DFT results

atomic F on the Al-terminated γ-TiAl(110) surface, indices of the four-atom cell, 1.5 F atoms/nm², most stable site
functional: rev-vdW-DF2
largest host-lattice atomic displacement u_max: 0.09 Å
host-lattice distortion energy E_dist: 0.10 eV

ordered Hf0.5Zr0.5O2 (Pc), hafnium-site vacancy (V_Hf), polar orthorhombic phase, Hf and Zr in alternate (001) planes, charge -1, spin 1/2, about C1 symmetry, nucleus: Zr with 7 O at 2.05 to 2.33 Å, 4.18 Å from the atom with the most spin
functional: hybrid DFT (HSE06)
remark: the state is in doubt; the isotropic part is numerically unsure by about 3 MHz; the isotropic part lacks core polarization
⁹¹Zr Fermi contact term A_iso: -0.76 MHz

amorphous Ga-Zn oxide (Ga:Zn = 2:1), Ga atom (neighbours O at 1.81, 1.87, 1.99 and 2.02 Å; nearest metal Ga at 3.05 Å; 1.84 Å from the defect) at an O vacancy (charge +1; the missing O was bonded to 3 Ga; nearest metals Ga at 1.8 Å, Ga at 1.8 Å, Ga at 2.6 Å, Ga at 3.5 Å and Ga at 3.5 Å)
functional: HSE06 on r2SCAN geometries
remark: a learned potential made the glass; this form is never the stable one in HSE06
local s spin magnetization inside the PAW sphere: 0.013 electrons
p-electron spin moment of the atom within its PAW sphere: 0.020 electrons
d spin density integrated over the atom's PAW sphere: 0.007 electrons

Ge_Ir in IrAl(110) (Al/Ir-terminated, site depth 0.3 Å)
functional: rev-vdW-DF2
perpendicular height of germanium measured from the outermost atoms of the clean surface: 0.10 Å
displacement Δr of Ge from its nominal lattice site: 0.35 Å
closest germanium–iridium contact distance: 2.51 Å
closest germanium–aluminum contact distance: 2.88 Å
net Bader charge of Ge: 0.10 e
largest host-lattice atomic displacement u_max: 0.52 Å

Si (Fd-3m), As on Si's site at the intrinsic stacking fault on (111), charge 0, with its carrier, as in a heavily doped crystal
functional: PBEsol on rescaled r2SCAN geometries (VASP)
remark: not checked against measurements; may be wrong, to judge by measurements
segregation energy at the site closest to the fault plane (negative = bound): -0.039 eV

Ta(HBr)(NH)Br2* decomposition to Ta(NH)Br2* and HBr* over the N-terminated (10-11) facet of epsilon-TaN
functional: r2SCAN+rVV10//rev-vdW-DF2
remark: this method puts whole depositions too far uphill
reaction energy with each species adsorbed separately: -0.61 eV

benzaldehyde adsorbed on amorphous Si3N4 with 4.3 NH2 and 4.3 NH per nm², molecularly adsorbed at 0.86 per nm²
functional: rev-vdW-DF2//r2SCAN+rVV10
remark: not checked against measurements; one small patch, and a learned potential made the glass; the surface is metastable, as it has a lower form; at best metastable, as a reacted form is lower in r2SCAN+rVV10
ΔE_ads (negative means binding): -0.71 eV

SiFCH3* → CH3* + SiF* on Si-terminated TaSi2(10-12)
functional: r2SCAN+rVV10//rev-vdW-DF2
remark: not checked against measurements
reaction energy with each species adsorbed separately: -0.39 eV

Mo(110) surface with a 1/2 ML (2×1) oxygen overlayer in threefold sites, C atom (bonded to 2 H, C and Ru) of intact adsorbed RuCpEt(CO)2, coverage 0.89 × 10¹⁴ cm⁻²
functional: PBEsol ΔSCF on r2SCAN+rVV10 geometries
remark: its lab check passed, but had no case like this
C 1s core-level binding energy relative to E_F (calibrated against one experimental peak): 283.46 eV

(110) ZnF2, reaction Zn(TMEDA)* + 2 F* → Zn vacancy + ZnF2(TMEDA)(g) (TMEDA = tetramethylethylenediamine) at a top Zn atom (originally bonded to 5 F), 1.65 nm² supercell
functional: rev-vdW-DF2//r2SCAN+rVV10
remark: not checked against measurements
desorption energy of the etching product: 3.76 eV

InGaZnO4 (amorphous, quench rate = 270 K/ps), O atom (bonded to 3 In; 2.25 Å from the defect) at an O vacancy (charge +2; the missing O was bonded to 3 In and 1 Ga; nearest metals In at 2.0 Å, In at 2.2 Å, Ga at 2.8 Å, In at 2.8 Å and In at 3.5 Å)
functional: LAK on r2SCAN geometries
remark: such values missed their lab check; a learned potential made the glass; the structure isn't a minimum in HSE06; includes a lasting rearrangement of the glass
C_Q(¹⁷O): 5.21 MHz

copper dialuminide (CuAl2) (I4/mcm), sulfur in an interstitial position (S_i), S2 partial pressure of 1 bar, provided no compound precipitates
functional: PBEsol on rescaled r2SCAN geometries
remark: not checked against measurements
log₁₀ c_eq (dissolved S atoms per host atom, T = 400 °C): -3.1
log₁₀ c_eq (dissolved S atoms per host atom, T = 800 °C): -3.9

SrTiO3 (amorphous), reaction Ti-O + H2O → Ti-OH + H-O of one molecule with one Ti-O bond, one site chosen for a low-lying TS, bond length 1.8 Å, attacked Ti neighbors: 5 O, leaving O neighbors: 1 Ti + 3 Sr, angles to the bond: 100°, 100°, 106°
functional: PBE0-D3(BJ) on r2SCAN+rVV10 geometries
remark: not checked against measurements; a learned potential made the glass; other bonds change too; the search is unsure in glasses with a metal
energy of the unreacted molecule adjacent to the bond vs. the isolated molecule and guest-free glass: -0.91 eV

SiH3SiH2SiH2 adsorbed on Si-terminated CoSi2(111) precovered with 16.1 Si per nm², 1.12 nm² cell
functional: r2SCAN+rVV10//rev-vdW-DF2
remark: the same calculation in rev-vdW-DF2 missed its lab check on clean surfaces; a pose with a barely broken bond is lower; an adsorbed state may be short-lived
weakening of adsorption relative to the clean surface (positive if weaker): 0.18 eV

gas-phase reaction InH2(SiH3) → InH(SiH3) + H
functional: r2SCAN-D4//PBE0-D3(BJ)
remark: not checked against measurements
enthalpy of bond dissociation at 298 K: 282.6 kJ mol⁻¹

elementary step *SiCl2N(C(CH3)(NCH(CH3)2))(CH(CH3)2) → *SiClN(C(CH3)(NCH(CH3)2))(CH(CH3)2) + *Cl on the Ni/Si termination of NiSi(111)
functional: harmonic transition-state theory on r2SCAN+rVV10//rev-vdW-DF2
remark: the same calculation in rev-vdW-DF2 missed its lab check on barriers; the barrier may be too low, as DFT didn't follow the whole path
log10(k_f/s⁻¹) at 200 °C: 10.2
log10(k_f/s⁻¹) at 300 °C: 10.6
log10(k_f/s⁻¹) at 400 °C: 10.8